AlN, (Y(Al)–V(N)) defect complex, charge -1, spin 1, about Cs symmetry, nucleus: N with 4 Al at 1.88 to 1.91 Å, 4.2 Å from the atom with the most spin, mean of 2 alike by r2SCAN on HSE06 geometries (remark: the ground state is unsure) → quadrupole coupling eQVzz/h of ¹⁴N 0.12 MHz, net spin on the atom (in its Voronoi cell) 0.033 electrons
wurtzite GaN (P63mc), Ca on Ga's site, charge +1, spin 1, about Cs symmetry, nucleus: N with 4 Ga at 1.93 to 1.96 Å, 2.91 Å from the atom with the most spin, mean of 2 alike by r2SCAN on HSE06 geometries → quadrupole coupling eQVzz/h of ¹⁴N 0.36 MHz, net spin on the atom (in its Voronoi cell) 0.066 electrons